compound; case; theory; remark; result
fluorinated anatase TiO2(101), with 5.2 terminal F and 5.2 bridging F per nm², after adsorbing 3.4 HF per nm²; reaction HF(g) → HF(surface, split or whole), A = 1.16 nm² per surface cell; HSE06//r²SCAN+rVV10; "not checked against measurements; a rebuilt layer, which a real surface needn't reach"; "coverage-averaged reaction energy, 0 → this coverage -0.63 eV; incremental reaction energy, averaged from 1.7 per nm² up to this coverage -0.80 eV"
initially clean (100) surface of ZrN after 9.5 N per nm² have each been replaced by 2 O; reaction N(surface) + 2 H2O(g) → 2 O(surface) + NH3(g) + 1/2 H2(g), A = 0.84 nm² per surface cell; RPBE//r²SCAN+rVV10; "not checked against measurements; a rebuilt layer, which a real surface needn't reach; the slab may be too thin"; "coverage-averaged reaction energy, 0 → this coverage -2.54 eV; incremental reaction energy, averaged from 7.2 per nm² up to this coverage -2.66 eV"
H-passivated 4H-SiC(000-1), one H per surface C, after H→F exchange of 9.2 atoms per nm²; reaction H(surface) + HF(g) → F(surface) + H2(g), A = 0.98 nm² per surface cell; RPBE//r²SCAN+rVV10; "r2SCAN+rVV10 missed its lab check on metals; a rebuilt layer, which a real surface needn't reach; on the hexagonally stacked one of this polytype's two terraces; this coverage is unstable against its neighbours, or a lower structure was missed"; "coverage-averaged reaction energy, 0 → this coverage 0.50 eV; incremental reaction energy, averaged from 6.1 per nm² up to this coverage 0.48 eV"
F-covered Au(100) at a coverage of 23.8 F atoms/nm², starting from the clean surface; reaction HF(g) → F(surface) + 1/2 H2(g), A = 1.34 nm² per surface cell; RPBE//r²SCAN+rVV10; "r2SCAN+rVV10 missed its lab check; a rebuilt layer, which a real surface needn't reach"; coverage-averaged reaction energy, 0 → this coverage 1.35 eV
F-covered Rh(100) at a coverage of 27.9 F atoms/nm², starting from the clean surface; reaction F(g) → F(surface), A = 1.15 nm² per surface cell; rev-vdW-DF2//r²SCAN+rVV10; "r2SCAN+rVV10 missed its lab check; a rebuilt layer, which a real surface needn't reach; its electronic state is in doubt; r2SCAN+rVV10's magnetism here may be an artefact"; coverage-averaged reaction energy, 0 → this coverage -3.32 eV
W(110) with 7.1 Cl atoms per nm² coadsorbed with a pre-existing (2×1) half monolayer of O in three-fold hollow sites; reaction Cl(g) → Cl(surface), A = 1.13 nm² per surface cell; RPBE//r²SCAN+rVV10; "r2SCAN+rVV10 missed its lab check; a rebuilt layer, which a real surface needn't reach"; coverage-averaged reaction energy, 0 → this coverage -2.59 eV
reconstruction of the F-bearing fluorinated (10-10) face of hexagonal wurtzite ZnO, with 3.0 O removed per nm² and 2 F put in place of each; reaction O(surface) + F2(g) → 2 F(surface) + 1/2 O2(g), A = 1.34 nm² per surface cell; HSE06//r²SCAN+rVV10; "not checked against measurements; a rebuilt layer, which a real surface needn't reach"; coverage-averaged reaction energy, 0 → this coverage -3.94 eV
Ge(100)-(2×1):H (one H per dimer atom) with 1.6 O per nm² adsorbed; reaction H2O(g) → O(surface) + H2(g), A = 1.28 nm² per surface cell; (RPA+rSE)@PBEsol//r²SCAN+rVV10; "r2SCAN+rVV10 missed its lab check on metals; a rebuilt layer, which a real surface needn't reach"; coverage-averaged reaction energy, 0 → this coverage -0.41 eV
(0001) surface of AlN with an F : top-Al ratio of 3 : 4, loaded with 4.0 HF/nm²; reaction HF(g) → HF(surface, split or whole), A = 1.00 nm² per surface cell; r²SCAN+rVV10; "not checked against measurements; a rebuilt layer, which a real surface needn't reach; the polar slab has an unscreened field"; "coverage-averaged reaction energy, 0 → this coverage -2.33 eV; incremental reaction energy, averaged from 2.0 per nm² up to this coverage -2.50 eV"
hydroxylated monoclinic ZrO2(001) surface bearing 7.5 bridging OH/nm², after 5.6 OH/nm² were substituted by Cl; reaction OH(surface) + 1/2 Cl2(g) → Cl(surface) + 1/2 O2(g) + 1/2 H2(g), A = 1.07 nm² per surface cell; rev-vdW-DF2//r²SCAN+rVV10; not checked against measurements; coverage-averaged reaction energy, 0 → this coverage 1.61 eV
H/Si0.5Ge0.5(100)-p(2×2) (buckled dimers) at 1.6 H nm⁻², from the clean surface; reaction 1/2 H2(g) → H(surface), A = 1.23 nm² per surface cell; r²SCAN+rVV10; "this method missed its lab check on metals; one random arrangement of the alloy"; coverage-averaged reaction energy, 0 → this coverage -0.80 eV
GaN(10-10), with one NH2 on each top Ga and one H on each top N, after replacing 4.1 NH2 per nm² by Cl; reaction NH2(surface) + 1/2 Cl2(g) → Cl(surface) + 1/2 N2(g) + H2(g), 0.99 nm² cell; rev-vdW-DF2//r²SCAN+rVV10; not checked against measurements; coverage-averaged reaction energy, 0 → this coverage -1.02 eV